Computed values

Formula, Case, Method, Remark, "ΔG_ads (harmonic approximation, 200 °C, 10 Pa) [eV]", "ΔG_ads (harmonic approximation, 300 °C, 10 Pa) [eV]", "ΔG_ads (harmonic approximation, 400 °C, 10 Pa) [eV]"
NH3 on the (100) surface of iridium, -, RPBE//rev-vdW-DF2, the same calculation in rev-vdW-DF2 missed its lab check on binding energies, 0.28, 0.50, 0.71
AlH(CH3)2 on the θ-CuAl2(101) surface terminated by Al and Cu, -, optB88-vdW//rev-vdW-DF2, the same calculation in rev-vdW-DF2 missed its lab check on binding energies, -0.11, 0.15, 0.40
O3 on the (100) surface of rhodium, -, RPBE//rev-vdW-DF2, "the same calculation in rev-vdW-DF2 missed its lab check on binding energies; a stray imaginary mode, so a lower structure may lie near; some starts fell apart, so it may be short-lived", -0.94, -0.70, -0.46
AlH2F adsorbed on Al/Ru-terminated RuAl(110), -, r2SCAN+rVV10//rev-vdW-DF2, the same calculation in rev-vdW-DF2 missed its lab check on binding energies; the slab's lower magnetic state isn't used, -3.10, -2.86, -2.62
HMe-amd adsorbed on Al-terminated NiAl(100), "HMe-amd: N,N'-dimethylacetamidine", RPBE//rev-vdW-DF2, the same calculation in rev-vdW-DF2 missed its lab check on binding energies, -0.14, 0.19, 0.51
CH2CHNCCH2 adsorbed on the Co/Si termination of CoSi2(110), -, r2SCAN+rVV10//rev-vdW-DF2, the same calculation in rev-vdW-DF2 missed its lab check on binding energies; the surface itself rearranges, -1.80, -1.47, -1.13
Al(CH3CH(CH2)CH3)I2 adsorbed on Al/Cu-terminated η2-CuAl(001) (axes b < c < a), -, r2SCAN+rVV10//rev-vdW-DF2, the same calculation in rev-vdW-DF2 missed its lab check on binding energies, -1.15, -0.86, -0.57
SiF4 on the (111) surface of platinum, -, optB88-vdW//rev-vdW-DF2, the same calculation in rev-vdW-DF2 missed its lab check on binding energies, 0.77, 0.98, 1.18
AlCpI2 adsorbed on Al-terminated D023-ZrAl3(110), -, rev-vdW-DF2, "this method missed its lab check on binding energies; some starts fell apart, so it may be short-lived", -1.10, -0.82, -0.54
MoO2I2 adsorbate on a Mo/Si-terminated (110) slab of tetragonal MoSi2, -, RPBE//rev-vdW-DF2, the same calculation in rev-vdW-DF2 missed its lab check on binding energies, -1.04, -0.75, -0.47